Computed values

When trigonal Mg₄As₂S (P3m1, No. 156) (P3m1 order with 50% unlike pairs) is calculated with PW91, the energy relative to the P-6m2 order with 100% unlike pairs is 70.60 meV/atom.